Calculations on TcGe [Pm-3m] with r²SCAN yield a computed band gap of 0.0 eV.

With DD-r²SCANH with spin-orbit coupling, we obtain for HgAl2Te4 [I-42m] a computed band gap of 1.8 eV.

With r²SCAN, we obtain for Th2AsS [P63/mmc] a computed band gap of 0.0 eV.

Calculations on SrZrPt [F-43m] with r²SCAN yield a computed band gap of 0.0 eV.

With HSE06, we obtain for Sr3Ge2O3Te3 [R3m] a computed band gap of 1.8 eV.

Calculations on TaO(AsO4) [P212121] with evGW0 yield a computed band gap of 6.3 eV.

Calculations on Hg2BOF3 [Cm] with HSE06 yield a computed band gap of 3.5 eV.

Calculations on Tl2LaI5 [P21/m] with r²SCAN+rVV10 yield a computed band gap of 1.3 eV.

Calculations on BeAl2Po4 [I-4] with G0W0 with spin-orbit coupling yield a computed band gap of 1.2 eV.

With HSE06, we obtain for TbTaRu2 [Fm-3m] (remark: 4f levels left out) a computed band gap of 0.0 eV.

Calculations on AsPSe3 [R3m] with HSE06 yield a computed band gap of 0.7 eV.

With r²SCAN, we obtain for Th3Mg2Si3 [P63/mcm] a computed band gap of 0.0 eV.

Calculations on Pb3SnS3I2 [P3m1] with r²SCAN+rVV10 yield a computed band gap of 0.8 eV.

With HSE06, we obtain for NaAgAs2S4 [C2] a computed band gap of 1.6 eV.

With HSE06, we obtain for Zn2P2Se6 [C2/m] a computed band gap of 2.1 eV.

Calculations on Be2Br3F [P-31m] with PBEsol yield a computed band gap of 5.2 eV.